Simulation summary

When a neutral S vacancy in Rb4SSe (space group P4/mmm) (48-atom cell, from the pure elements) is calculated with PBEsol, the E_f is 3.62 eV.
We ran BEEF-vdW on monoclinic Mo3S4Se4Ta (space group Pm, no. 6) and found that its mean density of states in a window of roughly ±0.4 eV centred on EF is 0.313 states/eV per atom.
We ran HSE06 on La8AgSn2 (space group C2/m) and found that its theoretical bandgap energy is 0.00 eV.
We ran HSE06 on the P_N defect in hexagonal AlCN2Ti4 (space group P63/mmc, no. 194) (with 25% phosphorus) and found that its mean density of states in a window of roughly ±0.4 eV centred on EF is 0.313 states/eV per atom.
We ran LDA on rhombohedral Ca4GePt4Si3 (space group R3, no. 146) (remark: doubtful: it includes the strain energy of another functional's geometry) and found that its E_f is -0.96 eV per atom.
When the Nb_Sc defect in tetragonal Al8CoSc2 (space group P4/mmm, no. 123) (on 1 of 8 sublattice sites) is calculated with HSE06, the energy of substitution is 0.53 eV.
When the (100) facet of orthorhombic Cu2Y3 (space group Cmmm, no. 65) (film thickness 8.9 Å) is calculated with LDA (remark: doubtful: it includes the strain energy of another functional's geometry), the surface energy is 1.25 J/m2.
We ran optPBE-vdW on trigonal BaCaSn2Zn2 (space group P-3m1, no. 164) and found that its mean density of states in a window of roughly ±0.2 eV centred on EF is 0.198 states/eV per atom.